Calculated properties

According to r²SCAN+rVV10, Co on the Cd site in zinc-blende cadmium(II) telluride (space group F-43m) has a Q_Bader(Co), q = 0 of 0.63 e and a Q_Bader(Co), q = -1 of 0.39 e.

According to r²SCAN, interstitial Co in ZrSiO4 (space group I41/amd) has a Q_Bader(Co), q = +3 of 1.41 e, a Q_Bader(Co), q = +1 of 0.85 e, a Q_Bader(Co), q = 0 of 0.37 e, a Q_Bader(Co), q = -1 of -0.23 e and a Q_Bader(Co), q = -3 of -0.52 e.